First-principles data

Compound, Space group, Theory, n(0), High-frequency dielectric constant, Refractive index at 589 nm, Long-wavelength Δn, Refractive-index anisotropy at 589 nm, Direct optical absorption onset E_onset at 1 μm⁻¹ [eV]
triclinic C30H24CoN4O14, No. 2, r2SCAN+rVV10 shifted to the HSE06 gap, 1.86, 3.45, 1.94, 0.640, 0.790, 2.79